DFT results

Crystal & Symmetry & Case & Method & Remark & Isotropic HFCC of ²⁹Si [MHz] & Axial spin-dipolar term b of the ²⁹Si A-tensor (A∥ = a_iso + 2b) [MHz] \\
\hline
diamond cubic Si & Fd-3m & In on Si's site next to a vacancy of Si, charge -1, spin 1, about D3d symmetry, nucleus: Si with 4 Si at 2.35 to 2.36 Å, 3.91 Å from the atom with the most spin, mean of 12 alike & HSE & rough, as it's sensitive to the k-mesh; the isotropic part lacks core polarization & -4.96 & -1.30 \\